DFT results

formula & symmetry & method & atomic volume [A^3/atom] \\
\hline
WMoS2Se2 & C2/m & r²SCAN+D3(BJ) & 19.4 \\